DFT results

When NiCaGe3 [I4mm] is calculated with DFT (r2SCAN), the elastic constant (C11) is 130 GPa, the elastic constant (C12) is 66.3 GPa, the elastic constant (C13) is 64.3 GPa, the elastic constant (C33) is 145 GPa, the elastic constant (C44) is 43.8 GPa and the elastic constant (C66) is 40.6 GPa.